Simulation summary

- La6WO12 (R-3), interstitial Mg: the study of a defect (r²SCAN, against HSE06's band edges, with one trapped carrier's self-interaction removed) mid-gap defect formation energy in the most favourable chemical-potential limit -0.24 eV, formation energy of the interstitial with the Fermi level at midgap, referenced to the pure element -2.41 eV
- monoclinic GeP (C2/m), interstitial F: the study of a defect (r²SCAN+rVV10, against HSE06's band edges) mid-gap defect formation energy in the most favourable chemical-potential limit 0.89 eV, formation energy of the interstitial with the Fermi level at midgap, referenced to the pure element -2.50 eV